crystal	system	theory	smallest bond length d(Rh–Rh) [Å]	longest Rh–Rh bond length [Å]	d(Rh–S_ads) [Å]
bare Rh(111) surface	surface Rh atom (bonded to 9 Rh, and to S of the adsorbate; 0.1 Å above the adsorbate-free surface's top heavy atom; one of 2 alike) beside intact adsorbed SO2, areal coverage of 1.01 per square nanometer	r2SCAN+rVV10	2.65	2.75	2.22